DFT results

formula	space group	system	functional	remark	result
bare (110)-oriented molybdenum surface	-	Si atom (bonded to 3 H and N, and to 2 Mo of the surface) of intact adsorbed trisilylamine, coverage 0.89 per nm²	r2SCAN on r2SCAN+rVV10 geometries	partly dissociated, with a bond stretched by over 18%; at best metastable, as a reacted form is lower	Bader charge on Si in the ground state 1.98 e; Bader charge of Si with the core hole (hole charge included) 1.05 e; change in adsorbate Bader electron population from the ground state to the core-hole state (overestimates electron transfer) 1.02
Be–Cl pair (neutral atoms, isolated)	-	lowest electronic state found, relative to the separate atoms	scalar-relativistic CCSD(T)	not checked against measurements	interatomic potential at 0.07 Å 8844.0 eV; interatomic potential at 0.1 Å 5261.1 eV; interatomic potential at 0.125 Å 3708.2 eV; interatomic potential at 0.15 Å 2752.1 eV; interatomic potential at 0.2 Å 1685.8 eV; interatomic potential at 0.25 Å 1119.8 eV
surface step AlH(acac)* → AlH* + acac* on the Cu(111) surface	-	acac: acetylacetonate	r2SCAN+rVV10//rev-vdW-DF2	this method puts whole depositions too far uphill	energy of reaction with all species adsorbed separately 1.96 eV
non-crystalline In–Ga–Zn oxide with [In]:[Ga]:[Zn] = 1:3:2	-	O vacancy (charge +1; the missing O was bonded to 2 Ga and 1 Zn; nearest metals Ga at 1.8 Å, Ga at 1.9 Å, Zn at 2.7 Å, Ga at 3.5 Å and Zn at 3.6 Å)	hybrid DFT (HSE06)	not checked against measurements; a learned potential made the glass	energy measured from the midpoint of the two neighbouring charge states' energies (never thermodynamically stable if positive) 0.62 eV
atomic Cl adsorbed on bare anatase TiO2(001)	-	coverage 0.78 per nm²	r2SCAN+rVV10	the real surface's reconstruction is left out; a bond of the surface opens	Q_Bader(adsorbate), net -0.63 e; adsorption-induced vacuum level shift 0.70 eV; absolute net spin population of the adsorbate from Hirshfeld analysis 0.00 μ_B
gas-phase dissociative ionization e⁻ + In(NEtMe)3 → In(NEtMe)2 + NEtMe⁺ (rearranged) + 2 e⁻	-	-	B2GP-PLYP-D3(BJ)//ωB97X-D3(BJ)	not checked against measurements	0 K thermochemical limit for the reaction 7.52 eV
lone Ru adatom on the Si-alloyed Ta(110) surface, with Si in 25% of top-layer sites	-	-	transition-state theory on RPBE with r2SCAN+rVV10's prefactor	not checked against measurements; a lower route may have been missed; the added element's arrangement is assumed	site-to-site jump frequency per path along the easiest direction at 25 °C 2.6e-09 s⁻¹; site-to-site jump frequency per path along the easiest direction at 100 °C 4.8e-05 s⁻¹; site-to-site jump frequency per path along the easiest direction at 250 °C 3.4 s⁻¹; site-to-site jump frequency per path along the easiest direction at 400 °C 1700 s⁻¹
InGaZnO4 (amorphous, low density, 4.75 g/cm³)	-	O atom (bonded to 1 In, 1 Ga and 1 Zn; 3.70 Å from the defect) at interstitial H (charge +1; as a hydroxyl; nearest metals Zn at 2.3 Å, Zn at 2.4 Å, In at 2.6 Å, Zn at 2.7 Å and Ga at 2.9 Å)	DFT (r2SCAN)	such values missed their lab check; a learned potential made the glass	C_Q(¹⁷O) -2.06 MHz; quadrupolar asymmetry 0.60
the gas-phase dissociative electron attachment e⁻ + CH2C≡CH → C2H + CH2⁻	-	parent molecule: propargyl radical	CCSD(T)//ωB97X-D3(BJ)	not checked against measurements	0 K thermochemical limit for the reaction 5.56 eV
non-crystalline In–Ga–Zn oxide with [In]:[Ga]:[Zn] = 2:1:1	-	In atom (bonded to 5 O; 3.18 Å from the defect) at interstitial H (charge -1; as a hydroxyl; nearest metals Zn at 2.3 Å, In at 2.6 Å, In at 2.7 Å, In at 3.0 Å and In at 3.0 Å)	LAK on r2SCAN geometries	such values missed their lab check, which had only other elements; a learned potential made the glass; it may ionize in a larger cell; metals trap two of the electrons, and in HSE06 such forms are almost never as stable as charge +1	¹¹⁵In quadrupolar coupling constant C_Q 223 MHz
bare TiN(100)	-	surface Ti atom (bonded to 5 N, and to N of the adsorbate; 0.1 Å below the adsorbate-free surface's top heavy atom) beside intact adsorbed Zr(NMe2)4, coverage 0.86 per nm²	PBEsol ΔSCF on r2SCAN+rVV10 geometries	its lab check passed, but had no case like this; its calibration, in a metal, may not carry over	Ti 2p3/2 core-level binding energy relative to E_F (calibrated against one experimental peak) 454.66 eV
zinc-blende boron phosphide	F-43m, cubic	C interstitial defect, charge +1, 1 unpaired electron, no free-carrier scattering, 1e20 defects/cm³, 300 K, relaxation-time approximation	PBEsol (partly with r2SCAN force constants) + T-matrix and Boltzmann transport	the same calculation in r2SCAN missed its lab check on dopants that give free carriers; leaves out scattering by the defect's spin or reorientation; from a small supercell, whose images affect the defect strongly	phonon frequency at 50% thermal conductivity accumulation 3.0 THz; phonon mean free path (MFP) at which cumulative κ reaches 50% of the total 790 nm
the gas-phase ion-pair formation e⁻ + ZnMe2(NH3) → ZnMe(NH3)⁺ + CH3⁻ + e⁻	-	-	CCSD(T)//ωB97X-D3(BJ)	not checked against measurements	0 K thermochemical limit for the reaction 8.11 eV
Cl on O's site in amorphous In-Ga oxide (In:Ga = 1:1)	-	mean over sites	HSE06 (relaxed in HSE06)	a learned potential made the glass; not checked against measurements; some of its traps are shallow in r2SCAN, and may ionise in a larger cell	trap depth E_c − E_t (1+/1-) -0.71 eV
surface reaction Pt(CH3)2* → Pt(CH2)(CH3)* + H* on the Si-terminated PtSi(011) surface (axes b < a < c)	-	-	r2SCAN+rVV10//rev-vdW-DF2	this method puts whole depositions too far uphill; a pose with a barely broken bond is lower	energy of reaction with all species adsorbed separately -0.15 eV
amorphous SiO2 surface with an OH density of 4.1 nm⁻²	-	reaction O-H* + HfCl4 → O-HfCl3* + HCl (first ligand exchange), 1.45 nm² cell	RPBE//r2SCAN+rVV10	not checked against measurements; one patch of a glass that a learned potential made; the reference surface relaxed to a lower form	E_ads before reaction (negative = bound) 0.07 eV; overall reaction energy, from separated reactants to separated products 0.23 eV; reaction energy ΔE, separated reactants → adsorbed products (before desorption) 0.31 eV; desorption energy of the gaseous product -0.08 eV